{"compound": "delafossite CuFeO2", "space_group": "R-3m, no. 166", "method": "HSEsol", "μ_spin(Fe) [μ_B]": 4.03, "experiment": "ordered moment 4.4 μB (delafosite, for Fe)"}